Calculated properties

LiAgGeS3 (P21) | PET-MAD-S 1.6 (machine-learned potential) | Hill shear modulus: 15.34 GPa | aggregate Young's modulus Y (VRH): 41.02 GPa | Poisson's ratio (Voigt–Reuss–Hill average): 0.337 | polycrystalline longitudinal sound velocity: 4.126 km s⁻¹ | polycrystalline shear wave velocity: 2.045 km s⁻¹ | Debye characteristic temperature from elastic data: 246.1 K
InAlN2 (P3m1) | r2SCAN | Hill shear modulus: 77.18 GPa | aggregate Young's modulus Y (VRH): 200.8 GPa | c11: 273.8 GPa | c12: 111.3 GPa | c13: 103.6 GPa
Ge7C (P3m1) | PET-MAD-S 1.6 (machine-learned potential) | Hill shear modulus: 47.32 GPa | aggregate Young's modulus Y (VRH): 117.9 GPa | c11: 140.6 GPa | c12: 48.93 GPa | c13: 34.98 GPa | c33: 179.5 GPa
Zn2SeTe (P3m1) | SevenNet-0 (machine-learned potential) | Hill shear modulus: 14.30 GPa | aggregate Young's modulus Y (VRH): 38.87 GPa | c11: 65.98 GPa | c12: 38.67 GPa | c13: 30.31 GPa | c33: 83.29 GPa